Task: estimate the HSE06 + SOC result for electron transport in cubic Ru2TiGe in Fm-3m.
Answer: thermoelectric power at 900 K and a carrier density of 1e+18 cm⁻³ 179 μV/K, thermoelectric power at 900 K and a carrier density of 1e+19 cm⁻³ -457 μV/K, thermoelectric power at 900 K and a carrier density of 1e+20 cm⁻³ -415 μV/K and thermoelectric power at 900 K and a carrier density of 1e+21 cm⁻³ -241 μV/K